Q: What does ωB97M-V/C-PCM//B3LYP-D4 give for the aqueous cleavage of the Si-N bond of SiF3-NHCH3 (a cluster model of SiCN) by HF (3 further explicit waters, etchant at 1 mol/L, associative path) (remark: this method missed its lab check)?
A: The Gibbs energy of the fourth transition state relative to the separated reactants (Si-N breaks and 3 H transfers, 25 °C) is 0.5 kJ/mol and the Gibbs energy of the product complex relative to the separated reactants (25 °C) is -104.3 kJ/mol.

Task: estimate the PBEsol ΔSCF on r2SCAN+rVV10 geometries result for a Cl atom (bonded to W; Cl-W 2.35 Å) of intact adsorbed WCl6 on pristine Ir(111) (adsorbed at an areal density of 0.98/nm²) (remark: its lab check passed, but had no case like this; at best metastable, as a reacted form is lower; a charge-transfer final state, so the main line may lie higher).
Answer: core-level Cl 2p3/2 binding energy (from the Fermi level, calibrated to one measured line) 197.52 eV

Q: What does r2SCAN+rVV10 give for the polar o-phase of Hf0.5Zr0.5O2 (Pca2₁) ((011) film, equibiaxial strain -2%, one SQS realization (Hf16Zr16O64), lowest unconstrained path found for polarization switching in 32 f.u.) (remark: not checked against measurements; the path passes a structure below both polar states)?
A: The switching barrier is 21.9 meV per formula unit.

Q: What does RPBE ΔSCF on r2SCAN+rVV10 geometries give for a Ga atom (in C2H6Ga; bonded to 2 C, and to 2 N of the surface) of the adsorbed product of the step N-H* + GaMe3 → N-GaMe2* + CH4 on fully NH-covered TiN(111), with NH on the N sites that continue the bulk lattice (adsorbed at an areal density of 1.08/nm²) (remark: its lab check passed, but had no case like this; an idealized termination; its calibration, in a metal, may not carry over; the product may have lower forms; the hole is probably overscreened in this small cell)?
A: The core-level Ga 2p3/2 binding energy (from the Fermi level, calibrated to one measured line) is 1116.97 eV.

Task: estimate the LAK ΔSCF on r2SCAN geometries result for a Ga atom (neighbours O at 1.79, 1.84, 1.88 and 1.90 Å; nearest metal Zn at 2.89 Å; 2.29 Å from the defect) at interstitial H (charge +1; as a hydroxyl; nearest metals Ga at 2.3 Å, Zn at 2.4 Å, Ga at 2.5 Å, Ga at 2.5 Å and Zn at 2.6 Å) in amorphous Ga-Zn oxide (Ga:Zn = 2:1) (remark: not checked against measurements; a learned potential made the glass; without the cell's charged background, about 0.2 eV higher per unit of positive charge).
Answer: core-level Ga 2p binding-energy shift (relative to its element's mean in the defect-free film) 0.23 eV

Task: estimate the transition-state theory on rev-vdW-DF2//r2SCAN+rVV10 result for the etch step *HfCl2 + *O + HF(g) + HF(g) → *HfCl2-F + *O-H + HF(g), where F is shared with Hf (HF splitting its H-F bond over HfCl2 and O, with a second HF as the proton's relay) on monoclinic HfO2(-111) after chlorination, carrying 2.3 terminal Cl/nm² and 6.9 bridging Cl/nm² (at a site where one Hf atom starts bonded to O at 1.98, O at 2.03, O at 2.06, O at 2.17, O at 2.31, Cl at 2.42, Cl at 2.73 Å, 1.31 nm² cell) (remark: not checked against measurements; a higher saddle may lie on the way; includes the strain of a crowded layer).
Answer: log10 of the rate constant of crossing the barrier in s⁻¹ (from the adsorbed state, 25 °C) -10.7, log10 of the rate constant of crossing the barrier in s⁻¹ (from the adsorbed state, 250 °C) -1.7 and log10 of the rate constant of crossing the barrier in s⁻¹ (from the adsorbed state, 600 °C) 3.0

Q: What does DFT-PBEsol give for [1-210]-tilt (10-16) symmetric grain boundary in hexagonal close-packed hafnium (remark: the same calculation in r2SCAN missed its lab check)?
A: The grain boundary energy is 0.889 J/m².

Task: estimate the G0W0@ωB97X-D3(BJ)//ωB97X-D3(BJ) result for gaseous Ga(EtCp)Me2 (name: (ethylcyclopentadienyl)dimethylgallium) (remark: not checked against measurements).
Answer: binding energy of occupied level 8 (counted from the highest, with levels of like energy grouped) 13.8 eV, binding energy of occupied level 9 (counted from the highest, with levels of like energy grouped) 14.2 eV, binding energy of occupied level 10 (counted from the highest, with levels of like energy grouped) 15.0 eV, binding energy of occupied level 11 (counted from the highest, with levels of like energy grouped) 16.5 eV, binding energy of occupied level 12 (counted from the highest, with levels of like energy grouped) 17.3 eV and binding energy of occupied level 13 (counted from the highest, with levels of like energy grouped) 17.8 eV